Simulation summary

With BLYP, we obtain for Ni2InAuSn2 (space group P-4m2) a density of states within about 0.2 eV of the Fermi level of 0.593 states/eV per atom.

Calculations on Rh$_{2}$ZrSc (space group Fm$\bar{3}$m, No. 225) with DFT-LDA yield a volume of 16 Å³/atom.